{"compound": "Bi₂In₂Ni₃", "space_group": "C2/m", "system": "(110) face, film thickness 7.9 Å", "method": "DFT-r2SCAN", "remark": "doubtful: it includes the strain energy of another functional's geometry", "surface energy per unit area [J/m^2]": 0.89}
{"compound": "Ga₃Ti", "space_group": "Pm3̄m", "system": "(111) face, film thickness 6.8 Å", "method": "WC", "remark": "doubtful: it includes the strain energy of another functional's geometry", "surface energy per unit area [J/m^2]": 0.78}
{"compound": "ordered Zr₀.₅Ti₀.₅N", "space_group": "P4/mmm", "system": "(110) face, film thickness 4.4 Å", "method": "MACE-MPA-0 (machine-learned potential)", "surface energy per unit area [J/m^2]": 1.38}
{"compound": "ordered Mg₀.₂Zn₀.₈S", "space_group": "R3m", "system": "(112̄0) face, film thickness 3.9 Å", "method": "LDA+U", "remark": "doubtful: it includes the strain energy of another functional's geometry", "surface energy per unit area [J/m^2]": 0.54}